Task: estimate the PBEsol result for germanium-doped tetragonal-phase ZrO2 (P42/nmc), doping level 9.38% of cation sites (no applied stress, one SQS realization with cell contents Zr29Ge3O64) (remark: the same calculation in r2SCAN+rVV10 missed its lab check; the polar phase is strongly distorted).
Answer: energy relative to the polar Pca21 phase -31.2 meV per formula unit

Q: What does r2SCAN+rVV10 give for the etch step *NH2 + *NH → *N + NH3(g) (NH3 forming from NH2 and a neighbouring NH; once the site has reacted with 3 HCl) on bare AlN(10-10) (0.93 nm² cell) (remark: not checked against measurements; a better way to the gas may need less)?
A: The desorption energy of the gaseous product is 1.65 eV.

Task: estimate the ωB97X-D3(BJ) result for gaseous Ti(SiH2Br)Br3.
Answer: dipole moment 1.21 D

Task: estimate the r2SCAN result for an O atom (bonded to 1 In, 2 Ga and 1 Zn; 2.80 Å from the defect) at an O vacancy holding one H (charge +1; as H on metal; the missing O was bonded to 2 Ga and 1 Zn; nearest metals Ga at 1.8 Å, Zn at 2.0 Å, Ga at 2.8 Å, In at 2.9 Å and In at 3.4 Å) in amorphous InGaZnO4 (remark: not checked against measurements; a learned potential made the glass; includes a lasting rearrangement of the glass; without the cell's charged background, about 0.2 eV higher per unit of positive charge; with the core hole its sign may differ).
Answer: initial-state O 1s binding-energy shift (relative to its element's mean in the defect-free film) 0.27 eV and initial-state O 1s binding-energy shift (relative to the same atom without the defect) -0.07 eV

Task: estimate the r2SCAN result for the complex formed by a H interstitial defect and Cl replacing S in molybdenite (MoS2) [P6_3/mmc, #194] (2H polytype, at the measured lattice, charge 0, Cs symmetry, local vibrational mode: the 5th highest of 5, mostly of atoms other than the defect's H, in a phonon gap).
Answer: share of the mode's kinetic energy (on a Cl 1.86 Å from the defect's H) 0.62 and share of the mode's kinetic energy (on a Mo 1.62 Å from the defect's H) 0.07

Task: estimate the rev-vdW-DF2 result for W substituting for one Mo atom at a depth of 4.4 Å in Mo(110).
Answer: height of W above the clean surface's top atoms -4.37 Å, displacement of W from the lattice site 0.00 Å, distance from W to the nearest Mo 2.73 Å, Bader charge of W -0.12 e and largest displacement of a host atom 0.01 Å

Q: What does r2SCAN give for an O atom (bonded to 1 In, 2 Ga and 1 Zn; 2.88 Å from the defect) at an O vacancy holding one H (charge +1; as H on metal; the missing O was bonded to 1 In, 2 Ga and 1 Zn; nearest metals Ga at 1.8 Å, Ga at 2.1 Å, In at 2.2 Å, Zn at 2.4 Å and Zn at 3.6 Å) in amorphous InGaZnO_x (In/Ga/Zn molar ratio 1/2/1) (remark: not checked against measurements; a learned potential made the glass; without the cell's charged background, about 0.2 eV higher per unit of positive charge; with the core hole its sign may differ)?
A: The initial-state O 1s binding-energy shift (relative to its element's mean in the defect-free film) is 0.33 eV and the initial-state O 1s binding-energy shift (relative to the same atom without the defect) is -0.09 eV.

Task: estimate the B3LYP-D4/C-PCM result for the second transition state in the aqueous cleavage of the Ge-Ge bond of GeHF2-GeH3 (a cluster model of germanium) by F⁻ (3 further explicit waters, etchant at 1 mol/L, associative path; at this point: Ge-O forms).
Answer: Ge-Ge distance (bond to the leaving group) 2.454 Å, magnitude of the imaginary frequency 51 cm-1, Ge-O distance (forming bond) 2.632 Å and angle between the forming bond and the bond to the leaving group 78 degrees

Task: estimate the LAK on r2SCAN geometries result for an O atom (bonded to 2 Ga and 1 Zn; 3.39 Å from the defect) at an O vacancy holding one H (charge -1; as H on metal; the missing O was bonded to 2 Ga and 1 Zn; nearest metals Ga at 1.6 Å, Ga at 1.7 Å, Zn at 2.1 Å, Zn at 2.6 Å and Zn at 3.5 Å) in amorphous Ga-Zn oxide (Ga:Zn = 1:2) (remark: such values missed their lab check; a learned potential made the glass; metals trap two of the electrons, and in HSE06 such forms are almost never as stable as charge +1).
Answer: quadrupole coupling C_Q of ¹⁷O 4.99 MHz

Q: What does r2SCAN+rVV10 give for cubic rocksalt (B1) AlN with calcium and germanium substituting 8.33% and 8.33% of the cations, respectively (no applied stress, one SQS realization with cell contents Al40Ca4Ge4N48) (remark: not checked against measurements)?
A: The lattice constant a is 4.124 Å.

Task: estimate the r2SCAN-D4//ωB97X-D3(BJ) result for the reaction H2NCH2CH2NH2(g) + e⁻ → NH2CH2CH2(g) + NH2⁻(g) (parent molecule: ethylenediamine) (remark: not checked against measurements).
Answer: thermochemical threshold energy at 0 K 2.77 eV

Task: estimate the ωB97X-D3(BJ) result for gaseous SbHCl⁻ (singlet, anion of: chlorohydridoantimony).
Answer: harmonic wavenumber (mode 1 of 3 in ascending order) 296 cm-1, harmonic wavenumber (mode 2 of 3 in ascending order) 603 cm-1 and harmonic wavenumber (mode 3 of 3 in ascending order) 1897 cm-1

Q: What does PBEsol + Boltzmann transport with a constant mean free path give for cubic SrSi2 (DFT-r2SCAN optimised crystal structure) (remark: not checked against measurements; it has a gap, or nearly one, in some functional, so may be no metal)?
A: The transverse orbital magnetoresistance Δρ/ρ (averaged over three axes, with field times mean free path at 100 T nm) is 5.5 %, the transverse orbital magnetoresistance Δρ/ρ (averaged over three axes, with field times mean free path at 1000 T nm) is 130 %, the longitudinal orbital magnetoresistance Δρ/ρ (averaged over three axes, with field times mean free path at 100 T nm) is 2.3 % and the longitudinal orbital magnetoresistance Δρ/ρ (averaged over three axes, with field times mean free path at 1000 T nm) is 27 %.

Task: estimate the optB88-vdW//rev-vdW-DF2 result for the CH3C(C)CCH2* fragmentation step giving CH3CC* + CH2C* on an Ru(0001) slab (remark: not checked against measurements).
Answer: reaction energy (each species adsorbed separately) -0.13 eV

Q: What does transition-state theory on rev-vdW-DF2//r2SCAN+rVV10 give for the reaction C5H9O2* + H* → tBuCOOH at a full inhibitor layer of pivalic acid (bound by tBuCOOH + OH* → C5H9O2* + H2O; 3.6 per nm²) on amorphous Al2O3 with 7.2 OH per nm² (1.11 nm² cell) (remark: r2SCAN+rVV10 missed its lab check on layers' densities and losses; one patch of a glass that a learned potential made; the slab has a lower form)?
A: The Arrhenius activation energy of the forward reaction (250 °C) is 0.78 eV, the log10 of the rate constant of the forward reaction in s⁻¹ (250 °C) is 6.0, the log10 of the reverse rate constant in s⁻¹ (250 °C) is 9.2, the Arrhenius activation energy of desorption of the gaseous product (250 °C) is 0.90 eV and the log10 of the rate constant of desorption of the gaseous product in s⁻¹ (250 °C) is 9.5.

Task: estimate the r2SCAN+rVV10 on rev-vdW-DF2 geometries result for an ordered monolayer of the carboxylic acid C7H6O2 (R-COOH → RCOO* + ½ H2, R = phenyl) on pristine (0001) facet of Co (coverage 4.76 molecules nm⁻², 2 per surface cell) (remark: not checked against measurements).
Answer: reaction energy per molecule (from the uncoated surface and the gas, negative if favourable) -1.56 eV and work function of the uncoated surface 5.12 eV

Task: estimate the r2SCAN ΔSCF on HSE06+D3(BJ) geometries result for a Hf atom (bonded to 6 O at 1.95 to 2.43 Å; 2.0 Å from the defect's centre; 2.2 Å into the amorphous HfO2 from the interface) at an O dangling bond (backed by two Hf) (charge -1; 1.2 Å into the amorphous HfO2 from the interface) in a stack of monolayer WS2 capped with amorphous HfO2 (remark: atoms' shifts narrowly missed their lab check; one small model of the interface; the frozen core made Hf's shifts 21% too large in test molecules).
Answer: core-level Hf 4f binding-energy shift (relative to the mean line inside the amorphous HfO2 without the defect) -0.58 eV

Q: What does ωB97M-V//ωB97X-D3(BJ) give for gaseous WCl5(SMe2) (name: pentachloro(dimethyl sulfide)tungsten) (remark: not checked against measurements; far from the other functionals)?
A: The vertical ionization energy is 8.41 eV, the adiabatic ionization energy is 8.19 eV, the adiabatic electron affinity is 3.43 eV and the anion vertical detachment energy is 3.66 eV.

Task: estimate the ωB97M-V/C-PCM//B3LYP-D4 result for the aqueous cleavage of the Si-O bond of Si(OSiH3)2Cl-OSiH3 (a cluster model of SiO2) by HF (3 further explicit waters, etchant at 1 mol/L, associative path) (remark: this method missed its lab check; the change with temperature is unreliable).
Answer: log10 of the Eyring rate per bond in s⁻¹ (80 °C, 1 mol/L of etchant) 2.1

Task: estimate the PBE0-D3(BJ)/SMD//B3LYP-D4 result for the aqueous reaction in which the HO2⁻ anion oxidizes the germanium–tin bond of the GeSn model cluster Ge(OH)3-SnH3 (3 extra explicit H2O, [etchant] = 1 M, multistep oxidation pathway) (remark: this method missed its lab check).
Answer: Gibbs energy of the reactant complex relative to the separated reactants (25 °C) 3.9 kJ/mol, Gibbs energy of the first transition state relative to the separated reactants (Ge-O forms, 25 °C) 20.8 kJ/mol, Gibbs energy of the intermediate relative to the separated reactants (adduct, 25 °C) 8.5 kJ/mol, Gibbs energy of the second transition state relative to the separated reactants (Sn-O forms, Ge-Sn breaks, O-O breaks and 2 H transfers, 25 °C) 50.2 kJ/mol and Gibbs energy of the product complex relative to the separated reactants (25 °C) -337.7 kJ/mol

Task: estimate the r2SCAN+rVV10 result for the band of the bend of SiH bonded to three Si (mixed with the twist of SiH2 bonded to C and Si; 5 modes per cell) at the reacting site before the step SiH2CH3* → SiH* + CH4(g) (at two bonded surface atoms (Si-SiH2CH3 and Si-H)) on Si(110) covered with hydrogen except at the reacting site (A_cell = 1.3 nm²).
Answer: harmonic wavenumber of the band's lowest mode 609 cm-1 and harmonic wavenumber of the band's highest mode 633 cm-1

Task: estimate the r2SCAN on HSE06 geometries result for the complex formed by P replacing Si and B replacing Si in alpha-quartz SiO2 [P3_221, #154] (charge -1, spin 1/2, about C1 symmetry, nucleus: B with 4 O at 1.46 to 1.49 Å, part of the defect, 2.83 Å from the atom with the most spin) (remark: this charge is never the stable one; in a test radical the isotropic part was over 25% off the all-electron value).
Answer: isotropic ¹¹B hyperfine coupling a -5.71 MHz and axial ¹¹B hyperfine coupling b (A∥ = a + 2b) 1.28 MHz

Task: estimate the PBE0-D3(BJ) result for the gas-phase reaction GeCpMe3 → GeMe3 + Cp (remark: not checked against measurements).
Answer: bond dissociation enthalpy at 298 K 266.1 kJ/mol and reaction entropy at 298 K and 1 bar 188 J/(mol K)

Task: estimate the r2SCAN+rVV10 result for the reaction O-H* + SiCl4 → O-SiCl3* + HCl on amorphous Si2N2O (1.7 NH2/nm², 3.4 OH/nm², 3.4 NH/nm²) (slab cell with a surface area of 1.18 nm²) (remark: one patch of a glass that a learned potential made; the slab has a lower form).
Answer: Si-O distance at the transition state (a bond that the reaction forms) 1.74 Å, O-H distance at the transition state (a bond that the reaction breaks) 1.01 Å, Si-Cl distance at the transition state (a bond that the reaction breaks) 2.57 Å, lower bound on the transition state's imaginary frequency 122 cm-1 and zero-point correction to the transition-state energy (relative to the separated reactants) -0.01 eV

Task: estimate the r2SCAN with HSE06 band edges result for Sn replacing Si in 3C-SiC.
Answer: only stable charge 0.00 e

Task: estimate the HSE06 on r2SCAN+rVV10 geometries result for tetragonal (P42/nmc) Hf0.5Zr0.5O2 co-doped with La on 12.5% and Ti on 6.25% of the cation sites, with compensating vacancies on 3.12% of the O sites (no applied stress, one SQS realization with cell contents Hf13Zr13La4Ti2O62) (remark: the same calculation in r2SCAN+rVV10 missed its lab check; the tetragonal cell is distorted, and is tetragonal only on average).
Answer: energy relative to the polar Pca21 phase -28.1 meV per formula unit

Q: What does rev-vdW-DF2 give for the reaction cyclo[C(CCH2)CCHCHCH]* → cyclo[CCCHCHCH]* + CH2C* on Si-terminated NiSi2(111) (remark: not checked against measurements)?
A: The reaction energy (each species adsorbed separately) is 0.53 eV.

Task: estimate the optB88-vdW//r2SCAN+rVV10 result for a full inhibitor layer of 1,2,4-triazole (bound by triazole → C2H2N3* + ½ H2) on bare (100) face of TiN (surface cell area 1.78 nm², 5.6 molecules nm⁻²) (remark: r2SCAN+rVV10 missed its lab check on layers' densities and losses).
Answer: mean reaction energy per molecule -1.83 eV and reaction energy of putting back the most weakly held molecule -1.48 eV

Task: estimate the r2SCAN result for the (871)[-111] symmetric tilt CSL boundary (Σ = 57) in BCC W.
Answer: radius of the largest interstitial hole, to the nearest nucleus 2.05 Å

Q: What does RPBE give for the Σ29(730) symmetric tilt grain boundary about the [001] axis in fcc Ir (remark: not checked against measurements)?
A: The work of separation is 3.92 J/m².

Q: What does harmonic transition-state theory on RPBE//rev-vdW-DF2 give for the reaction cyclo[CH(SiI3)CHCHCHCH]* → (Cp)* + SiI3* on Co/Si-terminated CoSi(100)?
A: The log10 of the forward rate constant in s⁻¹ (200 °C) is 7.6, the log10 of the forward rate constant in s⁻¹ (300 °C) is 8.7, the log10 of the forward rate constant in s⁻¹ (400 °C) is 9.4, the log10 of the backward rate constant in s⁻¹ (300 °C, per site at unit coverages) is -4.3 and the log10 of the reaction probability per collision from the gas (300 °C) is -8.8.

Q: What does scalar-relativistic r2SCAN give for the Zn–Sb pair (neutral atoms, isolated) (lowest electronic state obtained, classical binary collision, repulsive part of the potential only, energy in the centre-of-mass frame) (remark: not checked against measurements)?
A: The momentum-transfer cross section (at 100 eV) is 4.43 Å², the momentum-transfer cross section (at 300 eV) is 2.86 Å², the momentum-transfer cross section (at 1000 eV) is 1.58 Å² and the momentum-transfer cross section (at 3000 eV) is 0.832 Å².